Calculations on monoclinic LaTaO<sub>4</sub>(100) on top of cubic Si(110) with r2SCAN+rVV10 with HSE06 band edges yield a ΔE<sub>v</sub> (LaTaO<sub>4</sub> relative to Si) of -4.06 eV and a ΔE<sub>c</sub> (LaTaO<sub>4</sub> relative to Si) of -0.179 eV. With r2SCAN+rVV10 with HSE06 band edges, we obtain for I4/mcm CsN3(110) on R-3c Al2O3(0001) a ΔE<sub>v</sub> (CsN<sub>3</sub> relative to Al<sub>2</sub>O<sub>3</sub>) of 1.10 eV and a ΔE<sub>c</sub> (CsN<sub>3</sub> relative to Al<sub>2</sub>O<sub>3</sub>) of -1.70 eV. Calculations on orthorhombic AgCu<sub>2</sub>PS<sub>4</sub>(010) on top of rhombohedral Sb<sub>2</sub>Te<sub>3</sub>(0001) with r2SCAN+rVV10 with HSE06 band edges yield a ΔE<sub>v</sub> (AgCu<sub>2</sub>PS<sub>4</sub> relative to Sb<sub>2</sub>Te<sub>3</sub>) of -1.13 eV and a ΔE<sub>c</sub> (AgCu<sub>2</sub>PS<sub>4</sub> relative to Sb<sub>2</sub>Te<sub>3</sub>) of 1.15 eV. Calculations on rhombohedral Ge<sub>4</sub>As<sub>2</sub>Te<sub>7</sub>(0001) on top of cubic GaAs(111)A, coincidence cell 2 with r2SCAN+rVV10 with HSE06 band edges yield a ΔE<sub>v</sub> (Ge<sub>4</sub>As<sub>2</sub>Te<sub>7</sub> relative to GaAs) of -0.00526 eV and a ΔE<sub>c</sub> (Ge<sub>4</sub>As<sub>2</sub>Te<sub>7</sub> relative to GaAs) of -1.15 eV. With r2SCAN+rVV10 with HSE06 band edges, we obtain for rhombohedral KYS<sub>2</sub>(10-14) on top of trigonal CaI<sub>2</sub>(0001) a ΔE<sub>v</sub> (KYS<sub>2</sub> relative to CaI<sub>2</sub>) of 1.54 eV and a ΔE<sub>c</sub> (KYS<sub>2</sub> relative to CaI<sub>2</sub>) of 0.510 eV. With r2SCAN+rVV10 with HSE06 band edges, we obtain for tetragonal AgInSe<sub>2</sub>(101) on top of trigonal BaZnO<sub>2</sub>(10-10) a ΔE<sub>v</sub> (AgInSe<sub>2</sub> relative to BaZnO<sub>2</sub>) of 0.762 eV and a ΔE<sub>c</sub> (AgInSe<sub>2</sub> relative to BaZnO<sub>2</sub>) of -2.34 eV. Calculations on orthorhombic RuSb<sub>2</sub>(110) on top of hexagonal WSe<sub>2</sub>(0001), coincidence cell 2 with r2SCAN+rVV10 with HSE06 band edges yield a ΔE<sub>v</sub> (RuSb<sub>2</sub> relative to WSe<sub>2</sub>) of 0.239 eV and a ΔE<sub>c</sub> (RuSb<sub>2</sub> relative to WSe<sub>2</sub>) of -0.655 eV. With r2SCAN+rVV10 with HSE06 band edges, we obtain for palmierite-type Sr<sub>3</sub>V<sub>2</sub>O<sub>8</sub>(0001) on top of hexagonal Al<sub>5</sub>C<sub>3</sub>N(0001) a ΔE<sub>v</sub> (Sr<sub>3</sub>V<sub>2</sub>O<sub>8</sub> relative to Al<sub>5</sub>C<sub>3</sub>N) of -3.24 eV and a ΔE<sub>c</sub> (Sr<sub>3</sub>V<sub>2</sub>O<sub>8</sub> relative to Al<sub>5</sub>C<sub>3</sub>N) of -0.311 eV. Calculations on P63/mmc GaSe(0001) on P61 In2Se3(10-10) with r2SCAN+rVV10 with HSE06 band edges yield a ΔE<sub>v</sub> (GaSe relative to In<sub>2</sub>Se<sub>3</sub>) of 0.775 eV and a ΔE<sub>c</sub> (GaSe relative to In<sub>2</sub>Se<sub>3</sub>) of 0.704 eV. Calculations on trigonal CaI<sub>2</sub>(0001) on top of rhombohedral RbLaSe<sub>2</sub>(0001) with r2SCAN+rVV10 with HSE06 band edges yield a ΔE<sub>v</sub> (CaI<sub>2</sub> relative to RbLaSe<sub>2</sub>) of -3.69 eV and a ΔE<sub>c</sub> (CaI<sub>2</sub> relative to RbLaSe<sub>2</sub>) of -2.29 eV. Calculations on tetragonal SnO(001) on top of tetragonal Ga<sub>2</sub>AsP(100) [zincblende (110)] with r2SCAN+rVV10 with HSE06 band edges yield a ΔE<sub>v</sub> (SnO relative to Ga<sub>2</sub>AsP) of 0.171 eV and a ΔE<sub>c</sub> (SnO relative to Ga<sub>2</sub>AsP) of -1.35 eV. Calculations on hexagonal LiO(10-12) on top of TiO<sub>2</sub>(100) [P4<sub>2</sub>/mnm], coincidence cell 2 with r2SCAN+rVV10 with HSE06 band edges yield a ΔE<sub>v</sub> (LiO relative to TiO<sub>2</sub>) of 0.792 eV and a ΔE<sub>c</sub> (LiO relative to TiO<sub>2</sub>) of 1.78 eV. Calculations on tetragonal TlInSe<sub>2</sub>(100) on top of cubic AlAs(111)A with r2SCAN+rVV10 with HSE06 band edges yield a ΔE<sub>v</sub> (TlInSe<sub>2</sub> relative to AlAs) of 0.180 eV and a ΔE<sub>c</sub> (TlInSe<sub>2</sub> relative to AlAs) of -0.852 eV. Calculations on orthorhombic Rb<sub>2</sub>P<sub>3</sub>(011) on top of cubic Ge(100) with r2SCAN+rVV10 with HSE06 band edges yield a ΔE<sub>v</sub> (Rb<sub>2</sub>P<sub>3</sub> relative to Ge) of -0.483 eV and a ΔE<sub>c</sub> (Rb<sub>2</sub>P<sub>3</sub> relative to Ge) of 0.202 eV. Calculations on cubic HfO<sub>2</sub>(110) on top of monoclinic Nb<sub>2</sub>O<sub>5</sub>(100) with r2SCAN+rVV10 with HSE06 band edges yield a ΔE<sub>v</sub> (HfO<sub>2</sub> relative to Nb<sub>2</sub>O<sub>5</sub>) of -0.0212 eV and a ΔE<sub>c</sub> (HfO<sub>2</sub> relative to Nb<sub>2</sub>O<sub>5</sub>) of 1.30 eV. Calculations on cubic CaSe(100) on top of tetragonal CuInSe<sub>2</sub>(110), coincidence cell 2 with r2SCAN+rVV10 with HSE06 band edges yield a ΔE<sub>v</sub> (CaSe relative to CuInSe<sub>2</sub>) of -0.902 eV and a ΔE<sub>c</sub> (CaSe relative to CuInSe<sub>2</sub>) of 1.20 eV.